First-principles data

| Compound | Symmetry | Theory | Remark | Net moment [μB per atom] |
|---|---|---|---|---|
| intermetallic Mn2Ga3 | I4/mmm | r²SCAN | - | 0.00 |
| intermetallic Mn3Co2 | R-3m | r²SCAN | - | 0.00 |
| wolframite-type ScTaO4 | - | r²SCAN | - | 0.00 |
| copper molybdenum oxide CuMo2O7 | P2/c | HSE06 | - | 0.00 |
| intermetallic Y3ThBi4 | Cmmm | r²SCAN+rVV10 | - | 0.00 |
| intermetallic BaIrZn3 | Imma | r²SCAN | - | 0.00 |
| gallium tin oxide GaSnO2 | R-3m | r²SCAN | - | 0.00 |
| copper molybdenum oxide Cu2MoO4 | P-1 | r²SCAN | - | 0.00 |
| V6O11 | P-1 | r²SCAN+U+rVV10 | - | 0.47 |
| Tc3Fe13 | Amm2 | r²SCAN | - | 2.05 |
| PF5 | P63/mmc | r²SCAN+rVV10 | - | 0.00 |
| Cu16Si8OSe16S7 | Pm | r²SCANh | - | 0.00 |
| barium silver tin telluride Ba15AgSn8Te24 | P1 | HSEsol | the magnetic order is undecided | 0.02 |
| KCdZn2(BO3)2F | P-31c | r²SCAN | - | 0.00 |
| zirconium iridium telluride Zr7Ir2Te2 | Imm2 | r²SCAN | - | 0.00 |
| HfW7Si16O48 | C2 | r²SCAN+U | the magnetic order is undecided | 0.19 |